## H-covered 3C-SiC(001) 2×1 surface, reaction Al(CH3)3(g) + H* → Al(CH3)2* + CH4(g) (exchange with a surface group; the two bonds swap partners) at a surface Si atom, lateral cell area of 1.52 nm²
r2SCAN+rVV10 results
d(Al–Si) at the TS (bond formed): 2.68 angstrom
d(C–H) at the TS (bond formed): 1.54 angstrom
TS bond length of the Al–C bond that is cleaved: 2.10 angstrom
TS bond length of the Si–H bond that is cleaved: 2.00 angstrom
lower bound on the size of the imaginary frequency along the reaction coordinate at the TS: 1261 cm^-1